Formula	Symmetry	Functional	Cell volume per atom [Å3/atom]
rhombohedral NaLuHf2O6	R3, #146	r2SCAN+rVV10	12.9